DFT results

* ScInAlN$_3$ in P3m1, (11-20) slab, 6.2-Å-thick slab: GGA-PBEsol surface energy γ 2.1 J m⁻²
* RhGe (rhodium germanide) in Pnma, (001) slab, 9.7-Å-thick slab: GGA-PBE near-Fermi-level density of states (DOS, window half-width ≈ 0.2 eV) 0.545 states/eV per atom
* NaYF$_4$ (sodium yttrium fluoride) in R-3m: GGA-PBE a 3.951 Å, c 19.14 Å, calculated density 3.617 g cm⁻³, average nearest-neighbour interatomic distance 2.276 Å, shortest nearest-neighbor distance 2.156 Å [measured: NaYF4 (β, fluorite structure, Fm-3m): density = 3.87 g/cm³ (298 K)]
* Ga3PAsSb in Imm2, neutral Ga vacancy (next to 2 As and 2 P), 30-atom cell: GGA-PBEsol mean radial shift ⟨Δr⟩ of the defect's first neighbours (negative if inward) -0.212 Å, max. displacement of host atoms 0.324 Å
* LiCrPBr in P3m1, (11-20) slab, 5.3-Å-thick slab: HSEsol IP 5.5 eV
* ordered ZnTe$_{0.25}$Se$_{0.75}$ in P-43m, neutral vacancy on the Zn sublattice (VZn), 32 atoms per supercell: PBE+D4 (remark: doubtful: the moment doesn't fit the electron count, so bands are partly filled on this k-mesh) theoretical maximum bandgap in the neighbourhood of the Fermi energy 0.943 eV, theoretical HOMO-LUMO gap 0.000 eV
* SnGe5Si2 in P3m1, Sb substituting for Sn, 1 in 4: GGA-PBEsol near-Fermi-level density of states (DOS, window half-width ≈ 0.4 eV) 0.181 states/eV per atom
* GaAl2 in C2/m: GGA-PBEsol shortest nearest-neighbor distance 2.823 Å
* LaIrSi$_3$ in I4mm, (100) slab, 8.6-Å-thick slab: MACE-MPA-0 (machine-learned potential) surface energy γ 1.2 J m⁻²
* IrNiGe$_2$ in Pmn2$_1$, (100) slab, 7.3-Å-thick slab: GGA-PBEsol near-Fermi-level density of states (DOS, window half-width ≈ 0.2 eV) 0.599 states/eV per atom
* Al12As9Sb2P in Pm: PBE+D3 theoretical band gap 1.3 eV
* Cu2IrOsO6 in R-3: GGA-PBE atomic volume 11 Å³ per atom